Simulation summary

Compound & Symmetry & Case & Theory & Remark & ³⁵Cl principal hyperfine coupling constant of smallest magnitude [MHz] & ³⁵Cl principal hyperfine coupling constant of intermediate magnitude [MHz] & Largest-magnitude principal value of the ³⁵Cl hyperfine tensor [MHz] \\
\hline
monoclinic ZrO2 & P21/c & Cl on O's site next to Ta on Zr's site, charge +1, spin 1/2, on the O site with 3 Zr at a mean 2.09 Å, about C1 symmetry, nucleus: Cl with 1 Ta at 2.37 Å, 2 Zr at 2.45 to 2.61 Å and 3 O at 2.63 to 2.71 Å, part of the defect, 2.37 Å from the atom with the most spin & HSE & the isotropic part lacks core polarization; in a test radical the isotropic part was over 25% off the all-electron value & -3.10 & -6.09 & -8.80 \\